We ran GGA-PBEsol on rhombohedral elemental antimony [R$\bar{3}$m, No. 166] (uniaxially strained by -0.5% along [1$\bar{1}$00]) and found that its theoretical band gap E$_g$ is 0.00 eV. Measurements on unstrained Sb (amorphous) find a band gap of 0.1 eV.
We ran HSE06 hybrid DFT on boron nitride [Fmm2, No. 42] (+1% equibiaxial strain in (010)) and found that its theoretical band gap E$_g$ is 4.61 eV. Experiment gives unstrained BN (phase not stated) a band gap of 6.0 eV.
We ran GGA-PBE on VWN [P4/nmm, No. 129] and found that its theoretical band gap E$_g$ is 0.00 eV.
We ran GGA-PBE on MoNbSi [P3m1, No. 156] and found that its theoretical band gap E$_g$ is 0.00 eV.